Computed values

* rhombohedral In<sub>6</sub>AlAs<sub>6</sub>P (R3m): r²SCAN formation enthalpy -0.41 eV/atom
* rhombohedral gold tantalum fluoride AuTaF<sub>6</sub> (R-3): GGA-PBEsol (remark: doubtful: it relaxed to a cell whose proportions differ from the given one's by over 8%) formation enthalpy -2.43 eV/atom